First-principles data

Crystal  Symmetry  Case  Method  Result  measured
LaNiBN  P4/nmm  -  DFT-PBE  ρ_calc 7.04 g/cc; decomposition energy (negative if stable) -13 meV/atom; cohesive energy 6.07 eV atom⁻¹; DOS at E_F 0.45 per eV per atom  -
ferroselite (FeSe2)  -  -  DFT-PBE  ρ_calc 7.11 g/cc; decomposition energy (negative if stable) -144 meV/atom; cohesive energy 3.74 eV atom⁻¹  density = 7.134 g/cm³ (ferroselite, 298 K, X-ray cell volume)
Ra3As2S8  P21/c  -  r2SCAN+rVV10  net magnetic moment μ 0.00 μ_B/atom  -
SrCrO2  P4/mmm  start: HSE06  G₀W₀@HSE06  G₀W₀(HSE06) fundamental gap 2.00 eV; minimum spin-conserving direct band gap (HSE06+G0W0) 2.49 eV; energy separation between spin-up and spin-down conduction band minima from one-shot GW on HSE06 0.00 eV; VBM spin splitting (G0W0, HSE06 starting point) 0.00 eV  -